Computed values

cobalt aluminide (space group Pm-3m), [111] tensile test at a constant confining pressure of 8 GPa, other stresses relaxed, stress and strain measured from the hydrostatically compressed state | DFT-r2SCAN (remark: run without spin, though a magnetic state lies lower at the highest stress) | minimum phonon frequency over q-points commensurate with a small supercell at a tensile strain of 20% (excluding acoustic modes at Γ, imaginary given as negative) 2.49 THz
tantalum metal (space group Im-3m), under (123)[-1-11] shear, all other stress components relaxed | DFT-r2SCAN | lowest vibrational frequency of a small supercell strained 10.5% in shear (rigid translations removed, imaginary shown as negative) 1.25 THz | lowest vibrational frequency of a small supercell strained 14% in shear (rigid translations removed, imaginary shown as negative) 0.69 THz
aluminum arsenide (space group F-43m), under (110)[001] shear, all other stress components relaxed | DFT-r2SCAN | lowest vibrational frequency of a small supercell strained 28% in shear (rigid translations removed, imaginary shown as negative) 1.88 THz
trinickel aluminide (space group Pm-3m), L1₂, (111) plane, [-1-12] shear direction, other stresses zero | DFT-PBEsol (remark: past the first instability in PBEsol) | lowest vibrational frequency of a small supercell strained 17.5% in shear (rigid translations removed, imaginary shown as negative) -1.61 THz | lowest vibrational frequency of a small supercell strained 21% in shear (rigid translations removed, imaginary shown as negative) -2.49 THz | lowest vibrational frequency of a small supercell strained 24.5% in shear (rigid translations removed, imaginary shown as negative) -3.04 THz